We ran scalar-relativistic MP2 on an isolated pair of neutral Pd and Xe atoms (lowest electronic state found, head-on collision, by centre-of-mass energy) (remark: not checked against measurements; less sure, as one determinant describes the pair poorly) and found that its apsis of the collision at 300 eV is 0.986 angstrom and its apsis of the collision at 1000 eV is 0.724 angstrom.
When an O atom (bonded to C, and to Ir of the surface; accepting an H bond from O) of intact adsorbed hexafluoroacetylacetone (enol) on bare Ir(111) (coverage 0.98 per nm²) is calculated with r2SCAN ΔSCF on r2SCAN+rVV10 geometries (remark: not checked against measurements), the core-level O 1s binding-energy shift (relative to O bonded to C in gaseous Hhfac, after adding the adsorbate-free surface's work function) is -2.96 eV, the initial-state part of the O 1s shift (relative to O bonded to C in gaseous Hhfac, after adding the adsorbate-free surface's work function) is 0.14 eV and the final-state (screening) part of the O 1s shift (relative to O bonded to C in gaseous Hhfac, after adding the adsorbate-free surface's work function) is -3.10 eV.
We ran HSE06 ΔSCF on r2SCAN geometries on a pair made of C on the Al site and Cl on the O site (C_{Al}–Cl_{O}) in corundum (aluminum(III) oxide) (charge +2, atom: C with 3 O at 1.29 to 1.30 Å, part of the defect) (remark: such values missed their lab check) and found that its C 1s core-level binding energy shift relative to substitutional C on the Al site in charge state +1 is 0.20 eV.
When a slab model of the orthorhombic Pca21 ZrO2 (110) surface (free-standing, 16 cation layers) (polar c axis, bare surfaces) is calculated with r2SCAN+rVV10 (remark: not checked against measurements), the in-plane surface stress τ in the direction of the 5.08 Å cell vector (positive in tension) is -2.33 N/m, the in-plane surface stress normal to the 5.08 Å lattice vector (positive = tensile) is 0.76 N/m and the magnitude of the surface shear stress along the 5.08 Å cell edge is 0.02 N/m.
We ran ωB97M(2)//PBE0-D3(BJ) on the gas-phase reaction SiBr(OMe)3 → SiBr(OMe)2 + OMe (remark: not checked against measurements) and found that its bond-breaking enthalpy at 298 K is 507.9 kJ/mol.
We ran PBE0-D3(BJ) on the gas-phase reaction BiH2(OtBu) → BiH2 + OtBu and found that its Bi-O bond distance to the departing ligand in the reactant complex is 2.066 angstrom, its total WMBO to the leaving ligand is 0.77, its inverse compliance constant of the breaking bond is 258 N/m, its q_Bader(LG), reactant (LG = leaving group) is -0.59 e and its electronic bond dissociation energy without fragment relaxation is 244 kJ/mol.
When Fe on the Ta site (Fe_{Ta}) in WC-type tantalum(III) nitride is calculated with RPBE (remark: not checked against measurements), the lowest eigenvalue of the elastic dipole tensor (positive for lattice expansion) is -11.0 eV, the P2, elastic dipole tensor eigenvalue with P1 ≤ P2 ≤ P3 (positive for expansion) is -3.2 eV and the maximum eigenvalue of the elastic dipole tensor Pij (positive = expansive) is -3.2 eV.
We ran PBEsol (partly with r2SCAN force constants) + T-matrix and Boltzmann transport on substitutional Tl (Tl_{Si}) in diamond cubic elemental silicon (1×10²⁰ cm⁻³ of defects in the -1 charge state, neglecting phonon-carrier scattering) (remark: the same calculation in r2SCAN missed its lab check on dopants that give free carriers) and found that its mean defect scattering rate of 1 THz phonons is 3.3 ns⁻¹, its mean defect scattering rate of 1.5 THz phonons is 430 ns⁻¹, its mean defect scattering rate of 2 THz phonons is 88 ns⁻¹, its mean defect scattering rate of 3 THz phonons is 44 ns⁻¹, its mean defect scattering rate of 4 THz phonons is 81 ns⁻¹ and its mean defect scattering rate of 6 THz phonons is 87 ns⁻¹.
We ran LAK on r2SCAN geometries on an O atom (bonded to 1 In, 1 Ga and 2 Zn; 3.84 Å from the defect) at interstitial H (charge -1; as a hydroxyl; nearest metals Zn at 2.4 Å, Ga at 2.5 Å, Zn at 3.0 Å, In at 3.2 Å and Ga at 3.3 Å) in a-In–Ga–Zn–O with cation ratio In:Ga:Zn = 4:2:3 (remark: such values missed their lab check; a learned potential made the glass; it may ionize in a larger cell; metals trap two of the electrons, and in HSE06 such forms are almost never as stable as charge +1; includes a lasting rearrangement of the glass) and found that its ¹⁷O C_Q is 1.59 MHz.
We ran r2SCAN+rVV10 on the reaction RuCp2 → C10H9Ru* + H* (by C-H scission; RuCp2 = bis(cyclopentadienyl)ruthenium) at a full inhibitor layer of acetic acid (bound by AcOH → C2H3O2* + ½ H2; 7.6 per nm²), less one molecule per cell, on clean (0001) facet of Ru (simulation cell cross-section 1.57 nm²) and found that its reacting C-H distance at the transition state is 1.70 angstrom, its reacting H-Ru distance at the transition state is 1.63 angstrom and its reacting C-Ru distance at the transition state is 2.07 angstrom.
When the reaction Al(CH3CH(CH2)CH3)Cl* → Al(CH3CH(CH2)CH3)* + Cl* on Al-terminated Al3Ta(110) is calculated with r2SCAN+rVV10//rev-vdW-DF2 (remark: the same calculation in rev-vdW-DF2 missed its lab check; no saddle was found on the path; the top lies below the separated reactants or products), the peak energy of the proposed reaction pathway with respect to the adsorbed reactant is 0.41 eV.
When the reaction [C2H5O]* + HfCl4 → Cl* + [C2H5O]HfCl3 at a full inhibitor layer of ethanol (bound by EtOH → C2H5O* + ½ H2; 6.7 per nm²) on bare TiN(100) (1.78 nm² cell, gas at 10 Pa) is calculated with transition-state theory on optB88-vdW//r2SCAN+rVV10 (remark: not checked against measurements; from a constrained structure, not a true saddle; in the adsorbed product the ligand only bridges to the surface; the constraint may raise the top; with estimated vibrations), the base-10 logarithm of the per-site net rate in s⁻¹ at 150 °C, assuming no competing reactions is -17.7, the base-10 logarithm of the per-site net rate in s⁻¹ at 250 °C, assuming no competing reactions is -14.4 and the base-10 logarithm of the per-site net rate in s⁻¹ at 350 °C, assuming no competing reactions is -12.0.
We ran r2SCAN+rVV10 on anatase TiO2:Ce (3 Ce_Ti per 8 f.u.) (P1, one SQS, σij = 0) (remark: not checked against measurements; the anatase cell is probably only metastable; the anatase cell is partly reconstructed; functionals give different forms of the anatase cell; the relaxation didn't fully converge) and found that its average bond length dav of Ce is 2.319 angstrom, its shortest Ce bond length is 2.175 angstrom, its ECN of Ce is 7, its maximum displacement of cerium atoms from their ideal sites is 1.06 angstrom, its average bond length dav of Ti is 1.906 angstrom and its shortest Ti bond length is 1.819 angstrom.
We ran r2SCAN-D4//ωB97X-D3(BJ) on the gas-phase ion-pair formation e⁻ + In(allyl)3 → In(allyl)2⁺ + allyl⁻ + e⁻ (remark: not checked against measurements) and found that its 0 K thermochemical threshold energy is 7.33 eV.
We ran PBEsol ΔSCF on r2SCAN+rVV10 geometries on an O atom (bonded to C, and to Al of the surface) of intact adsorbed COS on clean RuAl(110) surface (coverage 1.00 × 10¹⁴ cm⁻²) (remark: not checked against measurements; at best metastable, as a reacted form is lower) and found that its O 1s core-electron binding energy shift (ΔCEBE) relative to O bound to C in an isolated COS molecule once the adsorbate-free substrate's work function is added is -5.09 eV.
When the reaction O-H* + MoO2Cl2 → O-MoO2Cl* + HCl at a full inhibitor layer of butylphosphonic acid (bound by BuPO3H2 + OH* → PC4H10O3* + H2O; 3.4 per nm²) on a-SiO2 (4.1 OH/nm²) (simulation cell cross-section 1.45 nm²) is calculated with HSE06-D3(BJ)//r2SCAN+rVV10 (remark: not checked against measurements; an unconfirmed saddle; one patch of a glass that a learned potential made; the slab has a lower form), the apparent activation energy relative to the separated reactants is 1.29 eV and the activation barrier from the adsorbed state is 2.13 eV.
When the reaction CpNi(C3H5)(g) + BH3(g) → CpNiH(g) + BH2CH2CHCH2(g) is calculated with collision-limit rate theory on r2SCAN-D4//ωB97X-D3(BJ) (remark: not checked against measurements; no saddle was found, and the real rate may be far lower; needs a change of spin, so may be far slower), the base-10 logarithm of an upper bound to the triplet-path bimolecular rate constant in cm³ molecule⁻¹ s⁻¹ at 100 °C in the high-pressure limit is -22.0, the base-10 logarithm of an upper bound to the triplet-path bimolecular rate constant in cm³ molecule⁻¹ s⁻¹ at 200 °C in the high-pressure limit is -18.6, the base-10 logarithm of an upper bound to the triplet-path bimolecular rate constant in cm³ molecule⁻¹ s⁻¹ at 300 °C in the high-pressure limit is -16.4 and the base-10 logarithm of an upper bound to the triplet-path bimolecular rate constant in cm³ molecule⁻¹ s⁻¹ at 400 °C in the high-pressure limit is -14.8.
We ran r2SCAN + Boltzmann transport with a constant relaxation time on rhombohedral Ba2 Mg17 [R-3m] (r²SCAN geometry) (remark: this method missed its lab check on Hall coefficients for a constant mean free path) and found that its normal Hall coefficient at 295 K (low field along a, negative for n-type conduction) is 1.73 ×10⁻¹⁰ m³/C, its ordinary weak-field Hall coefficient at 295 K with the field along the c axis (negative for electron-like carriers) is 6.41 ×10⁻¹⁰ m³/C and its directional mean of the ordinary Hall coefficient for ωcτ ≪ 1 at 295 K (RH < 0 for electrons) is 3.29 ×10⁻¹⁰ m³/C.
We ran hybrid DFT (HSE06) on a pair made of C on the O site and C on the O site (C_{O}–C_{O}) in monoclinic hafnium(IV) oxide [P21/c] (charge -1, spin 1/2, on the O site with 4 Hf at a mean 2.20 Å and the O site with 3 Hf at a mean 2.08 Å, about C1 symmetry, nucleus: C with 1 C at 1.47 Å and 4 Hf at 2.12 to 2.35 Å, part of the defect, 1.47 Å from the atom with the most spin) and found that its principal ¹³C hyperfine coupling constant of smallest magnitude is -18.6 MHz, its ¹³C hyperfine tensor eigenvalue with the second-largest absolute value is -19.9 MHz, its ¹³C hyperfine tensor eigenvalue with the largest absolute value is 32.8 MHz and its core-polarization contribution to the ¹³C isotropic hyperfine coupling constant is -18.6 MHz.
When an O atom (bonded to 1 In and 3 Zn; 3.58 Å from the defect) at interstitial H (charge -1; as H on metal; nearest metals Zn at 1.7 Å, Zn at 1.7 Å, Zn at 2.6 Å, In at 3.0 Å and Zn at 3.1 Å) in In-Zn-O in the amorphous phase (In:Zn at. ratio 1:3) is calculated with LAK on r2SCAN geometries (remark: such values missed their lab check; a learned potential made the glass; usually not the lowest form at this charge; includes a lasting rearrangement of the glass), the ¹⁷O C_Q is -1.66 MHz.
We ran r2SCAN+rVV10 on the reaction S(surface) + O2(g) → 2 O(surface) + 1/2 S2(g) on monolayer MoS2 with 11.5 S atoms per nm² each replaced by 2 O (1.40 nm^2 surface supercell) (remark: not checked against measurements; a rebuilt layer, which a real surface needn't reach) and found that its cumulative average reaction energy up to this coverage, starting from zero is -1.95 eV.
We ran ωB97M-V/SMD//B3LYP-D4 on the oxidation of the Ge–H bond in the SiGe cluster model Ge(SiH3)2F–H by H2O2 in aqueous solution (extra explicit H2O: 3, etchant: 1 mol/L, reaction type: multistep oxidation) (remark: this method missed its lab check; probably too high, as this functional overestimates saddles with a long O-O bond; ωB97M-V's barriers for Ge and SiGe are far above those from measured etch rates) and found that its gas-phase electronic energy term in the Gibbs free energy barrier ΔG‡ at 25 °C is 61.3 kJ/mol, its continuum solvation term of the activation Gibbs energy ΔG‡ at 25 °C is 33.2 kJ/mol, its zero-point correction to the Gibbs free energy barrier at 25 °C is -2.7 kJ/mol, its finite-temperature enthalpy correction to the Gibbs free energy barrier (without ZPVE) at 25 °C is 1.9 kJ/mol and its entropy term (-TΔS) of the free energy barrier at 25 °C is 47.5 kJ/mol.
When m-phase Hf0.5Zr0.5O2 (P21/c), Ge dopant at 6.25% of cation sites, non-charge-compensated O vacancies at 3.12% of O sites (stress-free, Hf15Zr15Ge2O62 SQS supercell, one configuration) is calculated with r2SCAN+rVV10, the density is 7.736 g cm⁻³ and the effective polar-mode frequency is 339 cm^-1.
We ran HSE06 ΔSCF on r2SCAN+rVV10 geometries on a surface Zn atom (bonded to 3 O, and to F of the adsorbate; 1.2 Å below the adsorbate-free surface's top heavy atom) beside reacted MoF6 (turned into F6MoO (with O from the slab, on In and Zn)) on a-InGaZnO4 (6.9 OH/nm²) (coverage 0.86 × 10¹⁴ cm⁻²) (remark: its lab check passed, but had no case like this; one small patch, and a learned potential made the glass; the surface is metastable, as it has a lower form; other products may be lower) and found that its Zn 2p3/2 relative binding energy (substrate line set to zero) is 1.17 eV.
We ran ωB97M-V//ωB97X-D3(BJ) on gaseous ReO3Cl (name: chlorotrioxorhenium) and found that its Re 5d character of the excess-electron orbital in the relaxed anion is 48 %, its O 2p character of the excess-electron orbital in the relaxed anion is 37 %, its Cl 3p character of the excess-electron orbital in the relaxed anion is 7 %, its contribution from outside the free atoms' occupied shells to the extra electron's orbital in the optimised anion is 4 % and its r_rms of the extra electron's orbital in the relaxed anion is 1.6 angstrom.
We ran B3LYP-D4/C-PCM on the second intermediate in the aqueous cleavage of the Si-Si bond of SiH2(OH)-SiH2CH3 (a cluster model of carbon-doped silicon) by F⁻ (3 further explicit waters, etchant at 1 mol/L, associative path; at this point: with the bond broken and a new group on the center) and found that its interatomic distance r(Si-Si) for the bond to the departing group is 4.353 angstrom, its Si–F bond distance (new bond) is 1.631 angstrom and its bond angle between the newly attached and departing groups is 109 degrees.
When a free-standing 1.81 nm thick (110) film of MoSi2 [I4/mmm] (8 atomic layers, with 5.6 H atoms/nm² adsorbed in an ordered layer on the top face) is calculated with DFT (r2SCAN), the DOS(EF) normalised by the number of atoms in the conductor is 0.179 states/(eV atom).
We ran DFT (r2SCAN) on Al0.67Sc0.33N (wurtzite), Zn content 4.17% and Hf content 4.17% of cation sites (zero stress, single Al28Sc16Hf2Zn2N48 SQS, monodomain state) (remark: not checked against measurements) and found that its e33 is 2.57 C m⁻², its e31 is -0.69 C m⁻², its e15 is -0.23 C m⁻² and its effective piezoelectric stress coefficient e31,f of a clamped film is -2.42 C m⁻².
When a top Sn atom (originally bonded to 5 O) carrying 4 HCOO (the surface has 4 H on its O atoms) on (110)-oriented rutile SnO2 with a bare surface (1.29 nm^2 surface supercell) is calculated with r2SCAN+rVV10 (remark: a state may be metastable; sensitive to the slab's thickness), the Sn Bader charge is 2.62 e, the total ligand charge by Bader partitioning is -2.75 e, the displacement of the Sn atom toward the vacuum is 2.05 angstrom, the shortest surface bond of the Sn atom is 2.15 angstrom and the remaining surface coordination of the Sn atom, ligands excluded is 3.
When the Σ3 (55-1)_1/(117)_2 ATGB (rotation axis [1-10]) in diamond-cubic C is calculated with DFT (r2SCAN) (remark: not checked against measurements; the boundary was relaxed in a higher electronic state), the Griffith work of fracture to the crystal's plain, relaxed surfaces is 7.87 J m⁻².
When the sublimation 1/2 Mn2(C8H19N2)2(NEt2)2(s) → MnC12H29N3(g) (C8H19N2 has SMILES CC[N-]C(C)(C)CN(C)C) (crystal of discrete molecules packed in P-1, 2 f.u. in the primitive cell) is calculated with r2SCAN+rVV10//rev-vdW-DF2 (remark: the same calculation in rev-vdW-DF2 missed its lab check on differences between like compounds; the crystal's bond lengths may be wrong, to judge by measurements), the electronic energy change on sublimation (no vibrational terms) is 165.8 kJ/mol and the enthalpy of sublimation at 298 K, estimated as the static sublimation energy minus 2RT is 160.9 kJ/mol.
We ran RPBE//rev-vdW-DF2 on CH3CCCCH2 on the Ru/Si-terminated CsCl-type RuSi(110) surface (remark: the same calculation in rev-vdW-DF2 missed its lab check) and found that its formation energy (reference species: CH4(g), H2(g)) is 7.92 eV.